Calculated properties

When CaMgSi (P6_3mc, no. 186) is calculated with PBEsol+SOC (remark: doubtful: it includes the strain energy of another functional's geometry), the formation energy is -0.4 eV per atom.
In the lab, HfS2 (P-3m1) shows a band gap of 2.0 eV (indirect). When 1T-HfS2 (P-3m1) is calculated with HSEsol, the theoretical band gap is 1.7 eV.
When TaNbMoP3 (R3) is calculated with PET-OMAD-S (machine-learned potential) (remark: without LO-TO splitting), the highest zone-center phonon is 388 cm⁻¹.
When In4AlP4Sb (R3m, no. 160) is calculated with r2SCAN, the formation energy is -0.3 eV per atom.
We ran r²SCAN+D3(BJ) on Cs2RuO2Cl4 (I4/mmm, no. 139) (remark: doubtful) and found that its electron effective mass is 9.01 electron masses.
When BaCd4La (F-43m, no. 216) (on the lattice of BaMg4La) is calculated with PBEsol, the phonon-limited resistivity at 300 K is 65 μΩ cm.
When K2NiF4-type Rb2ZnF4 is calculated with PBEsol, the volume is 17 Å³ per atom.
We ran MS0 on Cu3AuAl4 (P4/mmm, no. 123) (on the lattice of Rh3AuAl4) and found that its density of states within about 0.2 eV of the Fermi level is 0.275 states/eV per atom.
We ran rVV10 on Y5C (R-3m, no. 166) (remark: without LO-TO splitting) and found that its highest zone-center phonon is 389 cm⁻¹.
We ran HSE06 on RuPt2Al3 (P4/mmm) and found that its theoretical band gap is 0.0 eV.
We ran r2SCAN on ScSb2SeS3Br (Cm, no. 8) and found that its hole mass (harmonic mean over directions) is 0.512 m_e, its highest zone-centre vibration of the computed cell is 303.3 cm⁻¹ and its energy of mixing from ScSb2S4Br and ScSb2Se4Br in the C2/m structure is -8.056 meV/atom.
We ran PBEsol on Al7P4As3 (R3m) (remark: without LO-TO splitting) and found that its highest zone-center phonon is 461 cm⁻¹.